Simulation summary

With hybrid DFT (HSE06), we obtain for a neutral O vacancy in La2W3O12 (C2/c) a ΔM_tot per vacancy of 0.00 Bohr magnetons.
Calculations on Hf7TiSn8F48 (Fm-3m) with r2SCAN0 yield an enthalpy of formation of -3.42 eV atom⁻¹.
Calculations on a dilute As solute in Zr7N8 (P-1) with DFT (r2SCAN) yield a heat of solution of arsenic on the nitrogen sublattice of 2.36 eV, a N-site substitutional solution enthalpy of As at solute saturation of 2.36 eV and a volume change per As atom substituting for N of 11.9 Å^3.
With r2SCAN+U+rVV10, we obtain for the (310) surface plane of cubic Cu₅FeO₈ (F4̄3m) (remark: may be polar) a surface energy γ of 1.31 J/m^2.